DFT results

Q: What does r²SCAN give for AuIn5 (C2/m, #12)?
A: The nearest neighbours (Au–In) is 2.88 Å and the nearest neighbours (In–In) is 2.97 Å.

Q: What does r²SCAN give for IrBiSb (P21/c, #14)?
A: The nearest neighbours (Ir–Sb) is 2.61 Å and the nearest neighbours (Ir–Bi) is 2.79 Å.

Q: What does r²SCAN give for Li6PuO6 (R-3m, #166)?
A: The nearest neighbours (Li–O) is 1.94 Å and the nearest neighbours (Pu–O) is 2.07 Å.

Q: What does r²SCAN give for YAgSnS3 (C2/m, #12)?
A: The nearest neighbours (Ag–S) is 2.51 Å, the nearest neighbours (Y–S) is 2.72 Å and the nearest neighbours (Sn–S) is 2.95 Å.

Task: estimate the r²SCAN result for PuIn3 (Pm-3m, #221).
Answer: nearest neighbours (Pu–In) 3.29 Å

Q: What does r²SCAN give for MgTaCo2 (P4/mmm)?
A: The nearest neighbours (Ta–Co) is 2.56 Å and the nearest neighbours (Mg–Co) is 2.78 Å.

Q: What does r²SCAN give for Ru5Rh (Cm, #8)?
A: The nearest neighbours (Ru–Ru) is 2.62 Å and the nearest neighbours (Ru–Rh) is 2.64 Å.

Task: estimate the r²SCAN result for Ba3Ag4In7 (C2/m, #12).
Answer: nearest neighbours (Ag–In) 2.83 Å and nearest neighbours (Ba–Ag) 3.43 Å

Q: What does r2SCAN+rVV10 give for AgScTe2 (R3m, #160)?
A: The nearest neighbours (Ag–Te) is 2.70 Å and the nearest neighbours (Sc–Te) is 2.89 Å.

Task: estimate the r2SCAN+rVV10 result for NiPt3O8 (R-3m, #166).
Answer: nearest neighbours (Ni–O) 1.91 Å and nearest neighbours (Pt–O) 2.01 Å

Q: What does r2SCAN+rVV10 give for RbPbYCl6 (P-31c, #163)?
A: The nearest neighbours (Y–Cl) is 2.64 Å, the nearest neighbours (Pb–Cl) is 2.89 Å and the nearest neighbours (Rb–Cl) is 3.24 Å.

Q: What does r²SCAN give for La2CoRu (P21/m, #11)?
A: The nearest neighbours (Co–Ru) is 2.41 Å and the nearest neighbours (La–Co) is 3.01 Å.

Task: estimate the r²SCAN result for Fe2Co3 (R-3m, #166).
Answer: nearest neighbours (Fe–Co) 2.43 Å

Task: estimate the r²SCAN result for LiTlHgF6 (P-31c, #163).
Answer: nearest neighbours (Li–F) 2.03 Å, nearest neighbours (Tl–F) 2.17 Å and nearest neighbours (Hg–F) 2.31 Å

Q: What does r²SCAN give for Pt5AgSi (P4/mmm, #123)?
A: The nearest neighbours (Pt–Si) is 2.44 Å and the nearest neighbours (Pt–Ag) is 2.78 Å.

Q: What does r²SCAN give for Sc2Mn3Al (C2)?
A: The nearest neighbours (Mn–Mn) is 2.57 Å, the nearest neighbours (Mn–Al) is 2.65 Å and the nearest neighbours (Sc–Al) is 3.02 Å.

Task: estimate the r²SCAN result for V2Pt9Al (P4/mmm, #123).
Answer: nearest neighbours (V–Pt) 2.72 Å, nearest neighbours (Pt–Al) 2.75 Å and nearest neighbours (Pt–Pt) 2.75 Å

Task: estimate the r²SCAN result for CuAs3O8 (C2/m).
Answer: nearest neighbours (As–O) 1.64 Å and nearest neighbours (Cu–O) 1.84 Å

Q: What does r²SCAN give for Ca2Ti6O11N2 (Cm, #8)?
A: The nearest neighbours (Ti–O) is 1.74 Å, the nearest neighbours (Ti–N) is 1.85 Å and the nearest neighbours (Ca–O) is 2.40 Å.

Task: estimate the r²SCAN result for Li3SmHo2S6 (C2/m, #12).
Answer: nearest neighbours (Li–S) 2.68 Å, nearest neighbours (Ho–S) 2.72 Å and nearest neighbours (Sm–S) 2.78 Å

Q: What does r²SCAN give for BaMgPdZn (R3m)?
A: The nearest neighbours (Mg–Pd) is 2.68 Å, the nearest neighbours (Mg–Zn) is 2.74 Å and the nearest neighbours (Ba–Pd) is 3.15 Å.

Q: What does r²SCAN give for HfZrCTe (P63mc)?
A: The nearest neighbours (Hf–C) is 2.33 Å, the nearest neighbours (Zr–C) is 2.38 Å and the nearest neighbours (Hf–Te) is 2.94 Å.

Task: estimate the r²SCAN result for Y4PS3 (Pm-3m, #221).
Answer: nearest neighbours (Y–P) 2.78 Å and nearest neighbours (Y–S) 2.78 Å

Q: What does r2SCAN+U give for Mn3(P2O7)2 (P1, #1)?
A: The nearest neighbours (P–O) is 1.49 Å and the nearest neighbours (Mn–O) is 1.87 Å.